DFT results

HSE06 on r²SCAN geometries run on reduced-density amorphous InGaZnO4 (ρ = 4.75 g cm⁻³), Zn atom (bonded to 4 O; to 3 O without the defect; 3.18 Å from the defect) at an O vacancy holding one H (charge +1; as H on metal; the missing O was bonded to 1 In and 2 Ga; nearest metals In at 2.0 Å, Ga at 2.7 Å, Ga at 2.9 Å, Zn at 3.2 Å and Zn at 3.3 Å) (remark: such values missed their lab check; a learned potential made the glass; includes a lasting rearrangement of the glass) finished: ⁶⁷Zn quadrupole coupling constant (C_Q) = 32.9 MHz